According to PBEsol, chemical (antisite) disorder in Mo3Al in Pm-3n, No. 223 (long-range order parameter 0.00, where 1 is ordered and 0 random) has a typical nearest-neighbour Al–Al separation of 2.73 angstrom, a typical d_NN(Al→Mo) of 2.54 angstrom and a typical nearest-neighbour Mo–Mo separation of 2.44 angstrom.